First-principles data

[HSE] Cs3As (P63/mmc): computed E_g (direct) = 0.62 eV
[HSE] LiGaH4 (Cmcm): computed E_g (direct) = 6.29 eV
[GGA-PBE] Ag2BaGeS4 (I-42m): computed E_g (direct) = 1.21 eV
[HSE] CsRbS₃ (Cmc2₁): computed E_g (direct) = 2.56 eV
[HSE] NaLaW₂O₈ (I4/m): computed E_g (direct) = 4.82 eV [expt.: NaLaW2O8 (I41/a): optical gap = 4.07 eV (powder, UV absorption spectroscopy)]
[HSE] YAuTe₂ (P-42₁m): computed E_g (direct) = 0.85 eV
[HSE] TlMgAlF₆ (F-43m): computed E_g (direct) = 6.30 eV
[HSE] LiSi₂N₃ (Cmc2₁): computed E_g (direct) = 6.99 eV, density ρ = 3.02 g/cc
[HSE] half-Heusler LuPdSb: computed E_g (direct) = 1.11 eV
[HSE] Na2ZnSiO4 (Pc): computed E_g (direct) = 5.30 eV
[HSE] RbLiBeF₄ (P31c): computed E_g (direct) = 9.16 eV
[r2SCAN+U] Ni₃O₄ (Pbam): computed E_g (direct) = 1.18 eV